When AgIn [No. 12] is calculated with r2SCAN meta-GGA, the Ag 4d partial density of states at the Fermi level per eV per Ag atom is 0.048, the In 5s partial density of states at the Fermi level per eV per In atom is 0.11 and the In 5p partial density of states at the Fermi level per eV per In atom is 0.33.
When Sr3Ge2N2 [P21/m] is calculated with r2SCAN meta-GGA, the Sr 4d partial density of states at the Fermi level per eV per Sr atom is 0.12, the Ge 4s partial density of states at the Fermi level per eV per Ge atom is 0.009, the Ge 4p partial density of states at the Fermi level per eV per Ge atom is 0.22 and the N 2p partial density of states at the Fermi level per eV per N atom is 0.092.
We ran r2SCAN meta-GGA on Pd2AgAs [No. 123] and found that its Pd 4d partial density of states at the Fermi level per eV per Pd atom is 0.27, its Ag 4d partial density of states at the Fermi level per eV per Ag atom is 0.042, its As 4s partial density of states at the Fermi level per eV per As atom is 0.11 and its As 4p partial density of states at the Fermi level per eV per As atom is 0.36.
We ran r2SCAN meta-GGA on NbWMo2 [No. 123] and found that its Nb 4d partial density of states at the Fermi level per eV per Nb atom is 0.30, its W 5d partial density of states at the Fermi level per eV per W atom is 0.25 and its Mo 4d partial density of states at the Fermi level per eV per Mo atom is 0.47.
When Sr4Pd3Au [No. 25] is calculated with r2SCAN meta-GGA, the Sr 4d partial density of states at the Fermi level per eV per Sr atom is 0.35, the Pd 4d partial density of states at the Fermi level per eV per Pd atom is 0.078 and the Au 5d partial density of states at the Fermi level per eV per Au atom is 0.028.
We ran r2SCAN meta-GGA on Ni3IrSi2 [No. 26] and found that its Ni 3d partial density of states at the Fermi level per eV per Ni atom is 0.27, its Ir 5d partial density of states at the Fermi level per eV per Ir atom is 0.37 and its Si 3p partial density of states at the Fermi level per eV per Si atom is 0.13.
We ran r2SCAN meta-GGA on W5Si3-type pentavanadium trisilicide and found that its V 3d partial density of states at the Fermi level per eV per V atom is 0.80 and its Si 3p partial density of states at the Fermi level per eV per Si atom is 0.081.
We ran r2SCAN+rVV10 on V5S8 (pentavanadium octasulfide) [No. 149] and found that its V 3d partial density of states at the Fermi level per eV per V atom is 0.46 and its S 3p partial density of states at the Fermi level per eV per S atom is 0.054.
We ran r2SCAN meta-GGA on Zr2Co2Zn [No. 71] and found that its Zr 4d partial density of states at the Fermi level per eV per Zr atom is 0.78, its Co 3d partial density of states at the Fermi level per eV per Co atom is 0.41 and its Zn 3d partial density of states at the Fermi level per eV per Zn atom is 0.012.
When Pt5CdAs [No. 123] is calculated with r2SCAN meta-GGA, the Pt 5d partial density of states at the Fermi level per eV per Pt atom is 0.43, the Cd 4d partial density of states at the Fermi level per eV per Cd atom is 0.012, the As 4s partial density of states at the Fermi level per eV per As atom is 0.032 and the As 4p partial density of states at the Fermi level per eV per As atom is 0.21.
When CaAu2In4 [No. 65] is calculated with r2SCAN meta-GGA, the Ca 3d partial density of states at the Fermi level per eV per Ca atom is 0.20, the Au 5d partial density of states at the Fermi level per eV per Au atom is 0.060, the In 5s partial density of states at the Fermi level per eV per In atom is 0.071 and the In 5p partial density of states at the Fermi level per eV per In atom is 0.28.
When YbMo2Al4 [No. 139] is calculated with r2SCAN meta-GGA, the Yb 5d partial density of states at the Fermi level per eV per Yb atom is 0.31, the Yb 4f partial density of states at the Fermi level per eV per Yb atom is 3.39, the Mo 4d partial density of states at the Fermi level per eV per Mo atom is 1.16 and the Al 3p partial density of states at the Fermi level per eV per Al atom is 0.15.
We ran r2SCAN meta-GGA on Co2NiGa3 [No. 164] and found that its Co 3d partial density of states at the Fermi level per eV per Co atom is 0.37, its Ni 3d partial density of states at the Fermi level per eV per Ni atom is 0.27, its Ga 4s partial density of states at the Fermi level per eV per Ga atom is 0.021 and its Ga 4p partial density of states at the Fermi level per eV per Ga atom is 0.13.
We ran r2SCAN meta-GGA on Zr6Ru5Cu [Immm] and found that its Zr 4d partial density of states at the Fermi level per eV per Zr atom is 0.39, its Ru 4d partial density of states at the Fermi level per eV per Ru atom is 0.22 and its Cu 3d partial density of states at the Fermi level per eV per Cu atom is 0.15.
When CaY2Zn6 [No. 191] is calculated with r2SCAN meta-GGA, the Ca 3d partial density of states at the Fermi level per eV per Ca atom is 0.58, the Y 4d partial density of states at the Fermi level per eV per Y atom is 1.22 and the Zn 3d partial density of states at the Fermi level per eV per Zn atom is 0.009.
We ran r2SCAN meta-GGA on MgPt7Ge2 [No. 139] and found that its Pt 5d partial density of states at the Fermi level per eV per Pt atom is 0.47, its Ge 4s partial density of states at the Fermi level per eV per Ge atom is 0.070 and its Ge 4p partial density of states at the Fermi level per eV per Ge atom is 0.27.